Simulation summary

Tl2ThTe3 in C2/m
functional: AMSET without the carriers' screening of phonons (r²SCAN's bands fitted to HSE06's, with spin-orbit coupling)
μn at 600 K from AMSET: 3 cm²/Vs
n-type PF_max at 600 K calculated with AMSET: 5.1 μW/(cm K²)
Seebeck coefficient calculated with AMSET at 600 K and an electron concentration of 10¹⁹ cm⁻³: -506 μV/K
zT_max (n-type, 600 K, assumed κ_lat): 0.28
electron mobility μe at 600 K along the second-highest-mobility axis (AMSET): 3 cm²/Vs
1/τ_POP (electrons, pure crystal, 600 K): 400.7 per ps

sodium hexafluoroarsenate(V) in #148
functional: r²SCAN+rVV10
formation enthalpy: -2.62 eV/atom

Ga2Ca3N4 in #15
functional: r2SCAN meta-GGA
calculated density: 4.27 g/cc
energy above the convex hull of competing phases: -37 meV atom⁻¹
atomisation energy per atom: 4.38 eV/atom
experiment: density 4.211 g/cm³ (α, monoclinic, X-ray density)

NiLa2N in #63
functional: linear response in r²SCAN
electron-phonon coupling constant λ: 0.55